Computed values

| crystal | system | method | remark | result |
|---|---|---|---|---|
| a-InGaZnO4 at a low density of 5.53 g/cm³ | O atom (neighbours Ga at 1.85 Å (which has 4 O), In at 2.08 Å (5 O), In at 2.09 Å (5 O)), defect-free, quenched sample 3 | DFT (r2SCAN) | not checked against measurements; a learned potential made the glass | initial-state O 1s core-level binding energy shift relative to the O average in the defect-free film 0.02 eV |
| surface reaction TiI4* + Al* → TiI3* + AlI* on the Al-terminated Al3Ti(110) surface | - | harmonic transition-state theory on rev-vdW-DF2 | this method missed its lab check on barriers | log10(kf/s⁻¹) at 200 °C, per site at unit coverages 9.8; log10(kf/s⁻¹) at 300 °C, per site at unit coverages 10.3; log10(kf/s⁻¹) at 400 °C, per site at unit coverages 10.7; log10 kb (s⁻¹ per site, unit coverages) at 300 °C 7.7 |
| polar orthorhombic (Pca21) Hf0.5Zr0.5O2 with Sm on 18.8% of the cation sites and compensating vacancies on 4.69% of the O sites | stress-free, one quasi-random Hf13Zr13Sm6O61 cell, single domain, axis 1 the long one and 3 along the polarization as counted from fluorite | r2SCAN+rVV10 | not checked against measurements; the polar phase is strongly distorted; a more distorted form of the stress-free polar phase is lower | C11 310 GPa; C22 364 GPa; C33 350 GPa; C23 132 GPa; C13 108 GPa; C12 133 GPa |
| the gas-phase abstraction GaF3 + SiH3 → GaF2 + SiH3F | - | ωB97M-V//ωB97X-D3(BJ) | - | ΔH of reaction at 298 K -125.0 kJ mol⁻¹; reaction Gibbs free energy (T = 100 °C, p = 1 bar) -128.0 kJ mol⁻¹; reaction Gibbs free energy (T = 200 °C, p = 1 bar) -128.6 kJ mol⁻¹; reaction Gibbs free energy (T = 300 °C, p = 1 bar) -129.0 kJ mol⁻¹; reaction Gibbs free energy (T = 400 °C, p = 1 bar) -129.3 kJ mol⁻¹ |
| first intermediate in the aqueous cleavage of the Si-Si bond of SiHF-Si on an edge of a ten-atom cage cut from silicon and capped with H, as on a (100) face (a cluster model of silicon) by OH⁻ | 3 further explicit waters, etchant at 1 mol/L, associative path; at this point: adduct | B3LYP-D4/C-PCM | - | Si(central)–Si(leaving) bond length 2.367 Å; new Si–O bond length 1.709 Å; angle between the newly formed bond and the leaving-group bond 123 deg |
| hydroxyl-covered monoclinic HfO2(-111) with OH densities of 2.3 nm⁻² (terminal) and 2.3 nm⁻² (bridging) | C atom (in C8H8O2Ru; bonded to H, 2 C and Ru; one of 4 alike) of the adsorbed product of the step Ru(chd)(CO)3 → Ru(chd)(CO)2* + CO (chd = 1,3-cyclohexadiene), coverage 0.76 per nm² | HSE06 ΔSCF on r2SCAN+rVV10 geometries | not checked against measurements; the product may have lower forms | core-level C 1s binding-energy shift (relative to C bonded to H, 2 C and Ru in gaseous Ru(chd)(CO)3, 1.43, 1.51 and 2.22 Å from its heavy neighbours) -0.80 eV |
| substitutional vanadium on an tungsten site in a-WN | mean over sites | RPBE on r2SCAN geometries | not checked against measurements; a learned potential made the glass; sites were chosen for an easy hop of the host's atom | solute–vacancy binding energy for an adjacent W vacancy (positive = attraction) -0.21 eV; ΔE‡ for the hop into a neighboring W vacancy 0.62 eV; vacancy-hop activation energy relative to W self-diffusion (migration barrier difference minus binding energy) -0.34 eV |
| amorphous TiO2 with 4.1 OH per nm² | reaction O-H* + MoO2Br2 → O-MoO2Br* + HBr, 1.46 nm² cell | r2SCAN+rVV10 | one patch of a glass that a learned potential made | final-state (FS) bond length of the new Mo–O bond 2.05 Å |